[r2SCAN] orthorhombic Y3Cu2 in Cmmm (remark: metallic, and in good metals electrons carry most of the heat): bulk over shear modulus = 2.83, longitudinal sound speed = 4.01 km/s, transverse sound speed = 1.96 km/s, mean sound speed = 2.21 km/s, Debye temperature = 227 K, minimum lattice thermal conductivity = 0.53 W/(m K)
[r2SCAN+rVV10] monoclinic LaPuBr5 in P21/m: electron density of states mass = 3.8 m_e, effective density of conduction states at 300 K = 1.8e+20 per cm³, distance to the next conduction band of its spin = 0.00 eV, distance to the conduction bottom of the other spin = 0.42 eV, hole mass = 11 m_e, hole density of states mass = 6.3 m_e
[r2SCAN+rVV10] triclinic C12H20CuN12Na2O18 in P-1: volume = 9.1 Å³ per atom
[r2SCAN+rVV10] Sr3Au4Bi2 in C2/m: unscreened plasma energy of free electrons = 3.09 eV, least unscreened plasma energy over polarisations = 0.62 eV, lowest plasmon = 10.78 eV, sunlight absorbed by an opaque piece = 51 %, daylight through a 10 nm film = 21 %, width of hyperbolic range = 0.40 eV
[r2SCAN] ZrTiCo in P4/nmm: electrons per atom (filled shells, Zr 4d) = 3.2, band centre from the Fermi level (filled shells, Zr 4d) = -1.73 eV, electrons per atom (filled shells, Ti 3d) = 2.9, band centre from the Fermi level (filled shells, Ti 3d) = -1.79 eV, electrons per atom (filled shells, Co 3d) = 7.9, band centre from the Fermi level (filled shells, Co 3d) = -1.95 eV
[r2SCAN shifted to the HSE06 gap] orthorhombic RbCaPbF7 in Cmcm: onset of direct absorption at 1 per μm = 5.38 eV, calculated onset above band gap = 0.23 eV, onset of direct absorption at 10 per μm = 5.78 eV, direct absorption at 589 nm = 0.00 per μm, efficiency of an ideal solar cell 0.5 μm thick by direct absorption = 0.0 %
[r2SCAN] tetragonal Fe2VGa in P4/mmm: formation energy = -0.10 eV per atom
[r2SCAN] monoclinic Y3PtGe3 in C2/m: mean interband ε2 from 800 to 2500 nm = 27